{"compound": "Ba3V2S8", "space_group": "I-43d", "system": "temperature: 300", "method": "Boltzmann equation in PET-MAD, on a structure that the potential relaxed and DFT didn't", "share of the lattice thermal conductivity that is tunnelling between modes at 300 K by the Boltzmann equation in a learned potential [%]": 59.23, "share of the heat-carrying phonons' scattering that is by four-phonon collisions at 300 K by the Boltzmann equation in a learned potential [%]": 9.7, "free path beyond which half of the heat is carried at 300 K by the Boltzmann equation in a learned potential [nm]": 3.1, "lattice thermal conductivity along a at 300 K by the Boltzmann equation in a learned potential [W/(m K)]": 0.35, "lattice thermal conductivity along b at 300 K by the Boltzmann equation in a learned potential [W/(m K)]": 0.35, "lattice thermal conductivity along c at 300 K by the Boltzmann equation in a learned potential [W/(m K)]": 0.35}
{"compound": "ordered CsW3Br1.5Cl5.5", "space_group": "R3", "system": "temperature: 300", "method": "Boltzmann equation in PET-OMat, on a structure that the potential relaxed and DFT didn't", "share of the lattice thermal conductivity that is tunnelling between modes at 300 K by the Boltzmann equation in a learned potential [%]": 79.28, "share of the heat-carrying phonons' scattering that is by four-phonon collisions at 300 K by the Boltzmann equation in a learned potential [%]": 12.7, "free path beyond which half of the heat is carried at 300 K by the Boltzmann equation in a learned potential [nm]": 4.4, "lattice thermal conductivity along a at 300 K by the Boltzmann equation in a learned potential [W/(m K)]": 0.17, "lattice thermal conductivity along b at 300 K by the Boltzmann equation in a learned potential [W/(m K)]": 0.17, "lattice thermal conductivity along c at 300 K by the Boltzmann equation in a learned potential [W/(m K)]": 0.16}